gaseous Si(OH)(OMe)2, name: hydroxodimethoxosilicon / ωB97M-V//ωB97X-D3(BJ) / Si 3p weight in the excess-electron MO of the relaxed anion 40 % / Si 3s weight in the excess-electron MO of the relaxed anion 32 % / O 2p weight in the excess-electron MO of the relaxed anion 15 % / H 1s weight in the excess-electron MO of the relaxed anion 4 % / root-mean-square (RMS) radius of the orbital occupied by the extra electron in the geometry-optimized anion 1.7 Å
gaseous SiCl(OMe)2, name: chlorodimethoxosilicon / ωB97M-V//ωB97X-D3(BJ) / Si 3p weight in the excess-electron MO of the relaxed anion 34 % / Si 3s weight in the excess-electron MO of the relaxed anion 31 % / Cl 3p weight in the excess-electron MO of the relaxed anion 14 % / O 2p weight in the excess-electron MO of the relaxed anion 12 % / root-mean-square (RMS) radius of the orbital occupied by the extra electron in the geometry-optimized anion 1.9 Å
gaseous SiMeCl2, name: dichloro(methyl)silicon / ωB97M-V//ωB97X-D3(BJ) / Si 3p weight in the excess-electron MO of the relaxed anion 40 % / Si 3s weight in the excess-electron MO of the relaxed anion 26 % / Cl 3p weight in the excess-electron MO of the relaxed anion 18 % / C 2p weight in the excess-electron MO of the relaxed anion 7 % / root-mean-square (RMS) radius of the orbital occupied by the extra electron in the geometry-optimized anion 1.9 Å
gaseous SiMe(OMe), name: methoxo(methyl)silicon / ωB97M-V//ωB97X-D3(BJ) (remark: more diffuse functions might bind the anion more; the ion is at best metastable) / Si 3p weight in the excess-electron MO of the relaxed anion 85 % / O 2p weight in the excess-electron MO of the relaxed anion 6 % / share of the attached electron's orbital in the relaxed anion not accounted for by the isolated atoms' occupied shells 5 % / root-mean-square (RMS) radius of the orbital occupied by the extra electron in the geometry-optimized anion 2.3 Å